First-principles data

BiWSbO6 (C2) by r2SCAN => formation energy per atom -1.82 eV/atom
V3Ga2N2 (P-6m2) by r2SCAN => formation energy per atom -0.81 eV/atom